Relaxed structures from a DFT study of the gas-phase protolysis ScBr2Cl + HCl → ScBrCl2 + HBr

They can include metastable forms and fragments. Learned potentials proposed many of the starting structures.

The reactants' complex (2 Br, 2 Cl, 1 H and 1 Sc atoms, singlet), relaxed in ωB97X-D3(BJ):
6
pbc="F F F"
Sc -0.555 -0.42 0.241
Br 1.532 -1.702 0.14
Br -1.33 0.35 2.401
Cl -2.125 -0.83 -1.343
Cl 0.715 1.682 -0.716
H 1.763 0.92 -0.724
